compound	space group	system	functional	remark	result
GeSc2Te4	I-4m2	(1 0 0) facet, 8.8 Å thick layer	HSE06	-	electron affinity 3.85 eV
TaCo3	P63/mmc	(0001) facet, 4.1 Å thick layer	PBEsol	-	density of states within about 0.2 eV of the Fermi energy 0.930 states/eV per atom; spin polarisation in the vicinity of the Fermi level -54.06 %; largest atomic spin magnetic moment 1.060 μB
cubic perovskite SrFeO3	Pm-3m	Mn substituting for Fe, 1 of 8 replaced	PBEsol	-	density of states within about 0.4 eV of the Fermi energy 0.276 states/eV per atom; spin polarisation in the vicinity of the Fermi level -11.03 %; net spin magnetisation per cell 26.89 μB; largest atomic spin magnetic moment 2.712 μB
Pb6Sn2Se3Te5	Amm2	neutral Te vacancy (site 4 of 4), 32-atom cell, from the pure elements	LAK	doubtful: it includes the strain energy of another functional's geometry	energy of formation 1.48 eV